DFT results

Crystal & Space group & System & Functional & Remark & Result & experiment \\
\hline
Pd8CuSi2 & Immm & (0 0 1)-oriented surface, 5.7 Å film & r²SCAN & - & work function 5.16 eV & - \\
Ti4Ir3 & P-1 & neutral vacant Ti site (site 5 of 5), 28-atom cell & HSE & - & density of states within about 0.4 eV of the Fermi level 0.550 states/eV per atom & - \\
CaAuMg2Ga & Fmm2 & - & r²SCAN & - & lattice constant a 6.101 Å; lattice constant b 6.105 Å; lattice constant c 12.03 Å; density 5.267 g/cm³; mean distance to the nearest neighbour 2.769 Å; mean distance from Mg to its 8 nearest neighbours 2.912 Å & - \\
GaAl3PSb3 & R3m & - & r2SCAN+rVV10 & - & volume 26.9 Å³ per atom & - \\
Cd4STe3 & Pmm2 & Sb incorporated on the Cd sublattice (next to 4 Te), 1 in 16 & HISS & doubtful & net spin moment of the cell 1 μB & - \\
Ni3Ag6InSb & Cm & - & AM05 & doubtful: it includes the strain energy of another functional's geometry & energy of formation 0.09 eV per atom & - \\
Zr2Ge & - & (101) surface slab, about 10 Å thick & r²SCAN & - & density of states within about 0.2 eV of the Fermi level 0.696 states/eV per atom & - \\
Ta8Ir8Al15Pb & I4mm & - & DFT-LDA & - & density of states within about 0.4 eV of the Fermi level 0.313 states/eV per atom & - \\
Hg2Zn6Se5STe2 & P1 & far pair & SCAN0 & - & calculated widest gap near the Fermi level 1.926 eV; calculated gap between filled and empty levels 1.926 eV & - \\
AgNCO & P21/m & Cr substituting for Ag, 1 in 8 & DD-r2SCANH & - & calculated widest gap near the Fermi level 3.451 eV; calculated gap between filled and empty levels 3.451 eV; net spin moment of the cell 5 μB; largest spin moment on one atom 3.731 μB & - \\
CuTa2O6 & P-1 & (0 0 1)-oriented surface, 17.8 Å film & r2SCAN+D3(BJ)-ATM & not the ground state & calculated band gap 1.42 eV & bulk CuTa2O6 (phase not stated): band gap = 2.4 eV (approximate) \\
orthorhombic SnSe & Pnma & nanosheet, 1 layer & rev-vdW-DF2 & - & cleavage energy 0.49 J/m² & - \\
ZrNb2C3 & Immm & (0 1 0)-oriented surface, 4.5 Å film & optB88-vdW & - & calculated band gap 0.00 eV & - \\
VSnO2 & R-3m & (11-20) surface, 4.6 Å film & r²SCAN & - & net moment 0.44 μB per atom & - \\
Sc2CoAl4Ge2 & I4/mmm & - & r2SCAN+rVV10 & - & density of states within about 0.4 eV of the Fermi level 0.277 states/eV per atom & - \\
VNi6Si & P4/mmm & neutral vacant vanadium site, 32-atom cell & r²SCAN & - & mean outward shift of the defect site's first shell of neighbours 0.000 Å; largest shift of a host atom 0.029 Å & - \\
angelellite (Fe4As2O11) & - & neutral vacant Fe site (site 2 of 2), 34-atom cell & PBEsol+DMFT & not the ground state & largest lasting moment of a d shell in the paramagnet 4.716 μB; largest instantaneous moment of a d shell 4.742 μB & - \\
MgSc4In3 & Pmma & Zr incorporated on the Sc sublattice (site 2 of 2), 1 in 16 & r2SCAN+SOC & - & substitution energy 0.37 eV & - \\
luzonite (Cu3AsS4) & - & Bi incorporated on the As sublattice, 1 in 4 & r2SCAN+rVV10 & - & density of states within about 0.4 eV of the Fermi level 0.331 states/eV per atom & - \\
MgMn2O8 & P-3m1 & nanosheet, 1 layer & r2SCAN+D3(BJ) & - & calculated smallest direct gap 2.104 eV & - \\
Ba2CdSb2 & Cmc2_1 & (1 0 0)-oriented surface, 4.9 Å film & HSE & - & mean distance to the nearest neighbour 3.010 Å; distance between the film's outermost nuclei 7.379 Å; shortest distance between two atoms 2.812 Å & - \\
AuCuInSn3 & P3m1 & neutral In vacancy (next to 1 Au, 1 Cu and 6 Sn), 36-atom cell, from the pure elements & GGA-PBEsol & - & defect formation energy 0.34 eV & - \\
ScSnO2 & R-3m & Mn substituting for Sn, 1 in 7 & HSE & doubtful & substitution energy -1.12 eV & - \\
CuGa2Te4 & I-42m & (1 0 1)-oriented surface, 5.2 Å film & r2SCAN+D4+SOC & - & density of states within about 0.2 eV of the Fermi level 0.922 states/eV per atom & - \\